Computed values

According to r2SCAN meta-GGA, monoclinic Hf$_2$ON$_2$ (C2/c) has a b-axis electron effective mass of 1.6 m_0, an electron m* at 23° relative to [101] of 1.8 m_0 and a [10$\bar{1}$]-direction electron mass of 2.4 m_0.
According to r2SCAN meta-GGA, alpha-cupric nitrate has an effective mass of electrons along the crystallographic c axis of 6.7 m_0 and an effective mass of electrons along the crystallographic a axis of 19 m_0.
According to r²SCAN+U, triclinic V$_4$O$_5$F$_7$ (P1) has a m$_e$* (3° from [100]) of 0.99 m_0 and an electron m* at 28° relative to [01$\bar{1}$] of 2.2 m_0.
At the r²SCAN+rVV10 level, triclinic C$_6$H$_6$BrCdNO$_3$ (P$\bar{1}$) shows an electron m* at 10° relative to [110] of 3.1 m_0 and a [1$\bar{1}$0]-direction electron mass of 3.6 m_0.
At the r²SCAN+rVV10 level, BiAlCl6 (P21/c) shows a conduction-band effective mass 5° off the bc-plane normal of 1.9 m_0, an electron effective mass in a direction tilted 5 degrees from the c axis of 9.5 m_0 and a b-axis electron effective mass of 14 m_0.
At the r2SCAN meta-GGA level, WMnLa3O6S3 (P6_3/m) shows an ab-plane effective electron mass of 41 m_0 and an effective mass of electrons along the crystallographic c axis of 22 m_0.
At the r2SCAN meta-GGA level, monoclinic K$_3$DyY$_2$O$_6$ (C2/m) shows a m$_e$* (2° from c*) of 0.68 m_0 and an electron mass transverse to that direction of 0.69 m_0.
According to r2SCAN meta-GGA, orthorhombic MgPt$_3$O$_6$ (Cmmm) has an effective mass of electrons along the crystallographic c axis of 1.2 m_0, an effective mass of electrons along the crystallographic a axis of 3.2 m_0 and a b-axis electron effective mass of 4.0 m_0.
At the r2SCAN meta-GGA level, monoclinic LiY$_2$PtO$_6$ (P2$_1$/c) shows a b-axis electron effective mass of 2.6 m_0, a m$_e$* (11° from c*) of 3.1 m_0 and a m$_e$* (11° from [100]) of 6.6 m_0.
At the r2SCAN meta-GGA level, orthorhombic YbAcON (Pca2$_1$) shows an effective mass of electrons along the crystallographic c axis of 0.84 m_0, an effective mass of electrons along the crystallographic a axis of 1.1 m_0 and a b-axis electron effective mass of 1.5 m_0.
At the r2SCAN meta-GGA level, SrRhNpO6 (P-31c) shows an ab-plane effective electron mass of 21 m_0.
According to r²SCAN+rVV10, monoclinic Tl$_2$In$_2$SnCl$_6$ (C2/m) has a m$_e$* (17° from [100]) of 0.38 m_0, a b-axis electron effective mass of 0.50 m_0 and a m$_e$* (17° from c*) of 0.55 m_0.
According to r2SCAN meta-GGA, triclinic Lu$_5$Y$_{11}$O$_{24}$ (P1) has an electron m* at 19° relative to [110] of 0.54 m_0 and an electron mass transverse to that direction of 0.53 m_0.
At the r²SCAN+U level, monoclinic Li$_2$MnCl$_6$ (P2$_1$/c) shows a conduction-band effective mass 11° off the bc-plane normal of 5.5 m_0, a b-axis electron effective mass of 7.4 m_0 and an electron effective mass in a direction tilted 11 degrees from the c axis of 9.9 m_0.
According to r²SCAN+rVV10, monoclinic RbLiWS$_4$ (P2$_1$/m) has a b-axis electron effective mass of 1.0 m_0, a m$_e$* (2° from [100]) of 1.1 m_0 and a m$_e$* (2° from c*) of 15 m_0.
At the r²SCAN+U+rVV10 level, MnH2I5 (No. 1) shows an electron effective mass m$_e$* (19° off the b-axis) of 0.58 m_0 and an electron effective mass in a direction tilted 7 degrees from the c axis of 5.0 m_0.